DFT results

[SevenNet-0+D3(BJ) (machine-learned potential)] LuGa2N3 (No. 44) (remark: without LO-TO splitting): highest phonon wavenumber at q = 0 (without LO–TO splitting) = 610 cm-1
[HISS] Sc2GeS (P63/mmc) (remark: without LO-TO splitting): highest phonon wavenumber at q = 0 (without LO–TO splitting) = 333 cm-1